Calculated properties

TiN (titanium mononitride) (space group Fm-3m), open step along [11-2] on the N-terminated (111) surface, unreconstructed, one layer high, from the vicinal (243) surface with terraces 8.9 Å wide, second lowest-energy edge termination in PBEsol at midway chemical potentials, whose least coordinated atom is N with 2 neighbours, stoichiometric / DFT (PBEsol) (remark: such dipoles came out smaller than the few measured ones) / step dipole moment per repeat unit (positive when it reduces the work function): 0.728 D